Simulation summary

formula, symmetry, system, functional, result
In2NAs, "R3m, #160", -, r2SCAN meta-GGA, density 6.153 g/cm^3; ⟨d_NN⟩ 2.324 angstrom; cell length a 3.899 angstrom; c 39.18 angstrom; mean distance between the nitrogen site and the 4 closest atoms 2.281 angstrom
Fe5Co3, Cmmm, -1.5% biaxial strain in the (001) plane, SevenNet-0 (machine-learned potential), strain energy per atom 2.961 meV/atom; mean in-plane normal stress in the tension-positive convention -2.645 GPa